* distorted cubic TaN(100) without adsorbates, N atom (in H4NSi2; bonded to 2 Si, and to Ta of the surface) of reacted trisilylamine (split into SiH2 (on N and Ta), 3 × H (on Ta) and H4NSi2 (on N and Ta)), coverage 0.65 per nm²: RPBE ΔSCF on r2SCAN+rVV10 geometries (remark: not checked against measurements; the thin slab distorts; the surface is metastable, as it has a lower form; the slab is probably too thin, so it may be 0.4 eV off; other products may be lower) core-level N 1s binding-energy shift (relative to N bonded to 3 Si in gaseous SiH3(NSi2H6), after adding the adsorbate-free surface's work function) -3.54 eV
* amorphous In-Ga-Zn oxide (In:Ga:Zn = 1:1:4), In atom (with a share of the trapped electrons; neighbours O at 2.08, 2.18, 2.20 and 2.32 Å; nearest metal Zn at 3.10 Å; 3.29 Å from the defect) at an O vacancy holding one H (charge -1; as H on metal; the missing O was bonded to 4 Zn; nearest metals Zn at 1.9 Å, Zn at 2.1 Å, Zn at 2.1 Å, Zn at 2.8 Å and Zn at 3.0 Å): LAK ΔSCF on r2SCAN geometries (remark: not checked against measurements; a learned potential made the glass; it may ionize in a larger cell; metals trap two of the electrons, and in HSE06 such forms are almost never as stable as charge +1; without the cell's charged background, about 0.2 eV higher per unit of positive charge) core-level In 3d binding-energy shift (relative to its element's mean in the defect-free film) -0.56 eV
* gaseous SbPhCl, name: chloro(phenyl)antimony: ωB97M-V//ωB97X-D3(BJ) (remark: not checked against measurements) adiabatic electron affinity 1.68 eV
* aqueous [Fe(NH3)2(H2O)4]³⁺, octahedral, sextet: ωB97M-V/SMD//B3LYP-D4 with 12 explicit outer waters total intrinsic atomic orbital charge on the outer waters 0.72 e
* bare Ru(0001), surface Ru atom (bonded to 9 Ru, and to C of the adsorbate; 0.1 Å above the adsorbate-free surface's top heavy atom) beside reacted Mo(C6H6)2 (split into C12H10Mo (on Ru) and 2 × H (on Ru)), coverage 0.99 per nm²: PBEsol ΔSCF on r2SCAN+rVV10 geometries (remark: its lab check passed, but had no case like this; other products may be lower) core-level Ru 3d5/2 binding energy (from the Fermi level, calibrated to one measured line) 279.70 eV, core-level Ru 3d5/2 binding-energy shift (relative to the substrate's own line) -0.29 eV
* amorphous HfO2 with 6.7 F per nm², reaction HfH* + F* + H2(g) → HfH2* + HF(g) at a top Hf atom (originally bonded to 5 F and 1 O), 1.19 nm² cell: r2SCAN+rVV10 (remark: not checked against measurements; one patch of a glass that a learned potential made; the surface is metastable, as it has a lower form) reaction energy of the ligand's uptake 2.11 eV
* gas-phase ion-pair formation e⁻ + GeMe3I → GeMe3⁺ + I⁻ + e⁻: ωB97M-V//ωB97X-D3(BJ) (remark: not checked against measurements) thermochemical threshold energy at 0 K 6.43 eV
* alpha-quartz SiO2, complex formed by a missing O atom and a Hf-for-Si substitution, charge +1, spin 1/2, about C1 symmetry, nucleus: O with 1 Si at 1.63 Å and 1 Hf at 1.88 Å, 4.57 Å from the atom with the most spin: PBEsol on HSE06 geometries (remark: this charge is never the stable one) isotropic ¹⁷O hyperfine coupling a -3.27 MHz, axial ¹⁷O hyperfine coupling b (A∥ = a + 2b) -3.05 MHz, quadrupole coupling eQVzz/h of ¹⁷O -2.62 MHz, net spin on the atom (in its Voronoi cell) 0.019 electrons
* the gas-phase ion-pair formation e⁻ + MoSF3 → MoSF2⁺ + F⁻ + e⁻: B2GP-PLYP-D3(BJ)//ωB97X-D3(BJ) (remark: not checked against measurements; spin-contaminated) thermochemical threshold energy at 0 K 10.38 eV
* Ga1 In1 O4 Zn1 in No. 10, interstitial F, Ga and Zn ordered in rows, charge +2, spin 3/2, about Cs symmetry, nucleus: In with 6 O at 2.14 to 2.25 Å, 6.61 Å from the atom with the most spin, mean of 2 alike: HSE06 (remark: the isotropic part lacks core polarization) principal ¹¹⁵In hyperfine value (smallest in size) -4.11 MHz, principal ¹¹⁵In hyperfine value (middle in size) -4.30 MHz, principal ¹¹⁵In hyperfine value (largest in size) -4.31 MHz
* the reaction Al(CH3)2I* → Al(CH3)2* + I* on Mo(111): r2SCAN+rVV10//rev-vdW-DF2 (remark: this method puts whole depositions too far uphill) reaction energy (each species adsorbed separately) -0.56 eV
* gas-phase dissociation GaH(NMe3) → Ga(NMe3) + H: CCSD(T)//ωB97X-D3(BJ) (remark: not checked against measurements) bond dissociation energy at 0 K 2.92 eV
* C atom at an interstitial site inside a suspended 1T-PtSe2 monolayer: r2SCAN+rVV10 (remark: the same atoms are lower as another defect; not checked against measurements) binding energy of the free neutral atom to the sheet (positive if bound) 3.80 eV
* CN adlayer on the Rh(211) surface, 1.07 nm² cell: optB88-vdW//rev-vdW-DF2 mean formation energy per adsorbate (0.9 per nm², against CH4(g), NH3(g) and H2(g)) 1.23 eV, mean formation energy per adsorbate (2.8 per nm², against CH4(g), NH3(g) and H2(g)) 1.26 eV, mean formation energy per adsorbate (3.7 per nm², against CH4(g), NH3(g) and H2(g)) 1.48 eV, mean formation energy per adsorbate (5.6 per nm², against CH4(g), NH3(g) and H2(g)) 1.79 eV, mean formation energy per adsorbate (7.5 per nm², against CH4(g), NH3(g) and H2(g)) 2.00 eV, mean formation energy per adsorbate (8.4 per nm², against CH4(g), NH3(g) and H2(g)) 2.12 eV
* Mg1 O1, S-for-O substitution, neutral, 1e20 defects/cm³: HSE06 (partly with r2SCAN force constants) + T-matrix and Boltzmann transport (remark: the same calculation in r2SCAN missed its lab check) lattice thermal conductivity at 300 K (free paths limited by boundaries to 20 nm) 16.1 W/(m K), lattice thermal conductivity at 300 K (free paths limited by boundaries to 100 nm) 25.2 W/(m K), lattice thermal conductivity at 300 K (free paths limited by boundaries to 1000 nm) 34.6 W/(m K)
* amorphous multicomponent oxide with In, Ga and Zn cations in a mole ratio of 2:1:1, Ga atom (neighbours O at 1.82, 1.85 and 1.88 Å; H at 1.69 Å; nearest metal In at 2.98 Å; 1.69 Å from the defect) at an O vacancy holding one H (charge -1; as H on metal; the missing O was bonded to 1 In and 2 Ga; nearest metals Ga at 1.8 Å, In at 2.1 Å, Ga at 2.7 Å, In at 3.2 Å and Zn at 3.3 Å): r2SCAN ΔSCF (remark: not checked against measurements; a learned potential made the glass; it may ionize in a larger cell; metals trap two of the electrons, and in HSE06 such forms are almost never as stable as charge +1; includes a lasting rearrangement of the glass; without the cell's charged background, about 0.2 eV higher per unit of positive charge) core-level Ga 2p binding-energy shift (relative to its element's mean in the defect-free film) 0.29 eV
* Si0.5Ge0.5(100)-2×1 with one H per dimer atom, post-replacement of 6.5 H/nm² with F, removal of one surface atom as GeF4(g), 1.23 nm² cell: r2SCAN+rVV10 (remark: not checked against measurements; a rebuilt layer, which a real surface needn't reach; an upper bound; one random arrangement of the alloy) removal energy (at the easiest site found, with any ligands taken from the surface) 5.95 eV
* elementary step SiH2I2* + * → SiHI2* + H* on TaSi2(10-12) with Si termination: RPBE//rev-vdW-DF2 (remark: not checked against measurements) reaction energy (each species adsorbed separately) -0.52 eV
* V_O near the Si4O5N2/Si(001) interface, 4.7 Å into the amorphous Si4O5N2 from interface 1, total charge 0, reaction: among the atoms of Si-Si + H2O, a step that breaks O-H and forms Si-H: HISS (remark: one path at one site in one model; a more direct path may be much lower; may include a change elsewhere in the stack; not checked against measurements) forward barrier 0.10 eV, reverse barrier 3.81 eV
* a-Si3N4 with 4.3 NH2/nm² and 4.3 NH/nm², bis(cyclopentadienyl)dimethylhafnium adsorbed on a full inhibitor layer of acetic acid (bound by AcOH + NH2* → C2H3O2* + NH3; 4.3 per nm²), 1.16 nm² cell: transition-state theory on r2SCAN+rVV10 (remark: not checked against measurements; one patch of a glass that a learned potential made; the slab has a lower form; with estimated vibrations) Arrhenius activation energy of molecular desorption (250 °C) 0.74 eV, log10 of the prefactor of molecular desorption in s⁻¹ (250 °C) 17.8, log10 of the rate constant of molecular desorption in s⁻¹ (150 °C) 8.9, log10 of the rate constant of molecular desorption in s⁻¹ (250 °C) 10.6, log10 of the rate constant of molecular desorption in s⁻¹ (350 °C) 11.8
* an O vacancy near the interface of amorphous SiO2 on amorphous InGaZnO4, 5.4 Å into the amorphous InGaZnO4 from interface 1, at a site bonded to 2 Ga + 1 In + 1 Zn: HSE06 (remark: one site in one model; one charge is only metastable; the glass itself may hold the carrier; not converged with the cell's size; a lower structure may be missing; this method missed its lab check; includes rebonding) mass-weighted displacement ΔQ between the charge states (+2/0) 28.3 amu^½ Å
* dissociative electron capture by gaseous PH2(SiH3) to give PH(SiH3)⁻ and atomic hydrogen: B2GP-PLYP-D3(BJ)//ωB97X-D3(BJ) (remark: not checked against measurements) thermochemical threshold energy at 0 K 1.62 eV
* polar orthorhombic (Pca21) Hf0.5Zr0.5O2 with Zn on 3.12% of the cation sites and compensating vacancies on 1.56% of the O sites, stress-free, one quasi-random Zr16Hf15ZnO63 cell: LDA (remark: not checked against measurements) lattice constant a 5.190 Å, lattice constant b 4.995 Å, lattice constant c 5.027 Å
* the gas-phase ion-pair formation e⁻ + V(O)Me → VO⁺ + CH3⁻ + e⁻: r2SCAN-D4//ωB97X-D3(BJ) (remark: not checked against measurements) thermochemical threshold energy at 0 K 9.92 eV